Calculated properties

YCu [No. 221], La replacing Y, with 3.7% lanthanum by GGA-PBEsol -> average DOS within approximately ±0.4 eV of the Fermi level 0.685 states/eV per atom
ordered MoS0.5SeTe0.5 [No. 156], Br replacing S, 1-in-4 replacement by PBE+D3(BJ) -> a-axis length 3.303 Å, unit cell dimension c 12.89 Å, average bond length at the dopant site (3 nearest neighbors) 2.601 Å, relative variation of the volume per atom 1.132 %
AlBN2(11-20) slab [No. 160], film thickness 5.7 Å by GGA-PBEsol -> electron affinity (EA) 2.71 eV
BiSb3Te6, neutral Sb antisite on the Te site (site 5 of 6) in a sheet, 20 atoms per supercell by AM05 (remark: doubtful) -> WF 4.75 eV
MoSeTe [P-3m1], sheet, 3 layers by PBE+D3(BJ) -> cleaving energy 0.61 J m-2
Sr6GaN5 [No. 193], C replacing N (3-fold site), 1-in-10 replacement by SevenNet-0 (machine-learned potential) -> substitution energy E_sub 2.57 eV
ZrSSe [No. 12], sheet, 2 monolayers by LDA -> VBM depth below vacuum 6.11 eV
TbLaTe6 [No. 38], sheet, 2 monolayers by PBE+D3(BJ) (remark: not the ground state; doubtful: the cells may be in different spin or electronic states, so their differences needn't come from the stated change) -> cleaving energy 0.67 J m-2
ordered Sn0.3Ge0.3Si0.4 [No. 8], neutral Sn vacancy (next to 3 Ge and 1 Si), relative to the pure elements, supercell of 30 atoms by r²SCAN (remark: doubtful: it includes the strain energy of another functional's geometry) -> formation energy 2.36 eV
ordered Hf0.25Zr0.75N [No. 221], Ta replacing Hf, 1-in-4 replacement by r²SCAN -> a-axis length 4.562 Å, average bond length at the dopant site (6 nearest neighbors) 2.312 Å, relative variation of the volume per atom -0.478 %
ε-tantalum(III) nitride [No. 189] by GGA-PBEsol -> E_form -1.37 eV atom⁻¹; vs lab value: TaN (phase not stated): formation enthalpy -250.8 kJ/mol, or -1.2998 eV/atom (298.15 K)
Li2AgSn [Fm-3m], (110) surface, 6.7 Å film by revPBE (remark: doubtful: it includes the strain energy of another functional's geometry) -> surface energy 0.49 J m-2
SnPS3 [No. 148] by HSE06@PBE -> calculated minimum vertical band gap 2.358 eV
Ta3NbO10 [Pm], neutral O vacancy (site 2 of 10), 28-atom cell by GGA-PBE (remark: doubtful: the moment doesn't fit the electron count, so bands are partly filled on this k-mesh) -> total magnetization of the cell 0.666 μ_B, largest on-site spin moment 0.052 μ_B
Ta3NbSi4C8 [I-4m2], neutral Si-on-Ta antisite (site 2 of 2), 32-atom cell by GGA-PBE -> average DOS within approximately ±0.4 eV of the Fermi level 0.477 states/eV per atom
Ba2SrTi3O9 [No. 25], neutral O vacancy (site 1 of 6), 30 atoms per supercell by GGA-PBE (remark: doubtful: the moment doesn't fit the electron count, so bands are partly filled on this k-mesh) -> total magnetization of the cell 1.528 μ_B, largest on-site spin moment 0.185 μ_B